{"formula": "Li3Al2", "sg": "R-3m", "case": "+2% biaxial strain in the (0001) plane", "xc": "RPBE", "density of states within about 0.2 eV of the Fermi energy [states/eV per atom]": 0.209, "strain energy E_s [meV per atom]": 4.508, "average in-plane stress (σ_xx + σ_yy)/2 (tensile > 0) [GPa]": 2.224}
{"formula": "Sc2AlP3", "sg": "P-6m2", "case": "at 5 GPa", "xc": "LDA", "density of states within about 0.2 eV of the Fermi energy [states/eV per atom]": 0.192}
{"formula": "AuMgF₃", "sg": "Pm3̄m, no. 221", "xc": "LDA", "density of states within about 0.2 eV of the Fermi energy [states/eV per atom]": 0.729}
{"formula": "RbHgCl3", "sg": "Pm-3m", "xc": "r2SCAN", "density of states within about 0.2 eV of the Fermi energy [states/eV per atom]": 0.036}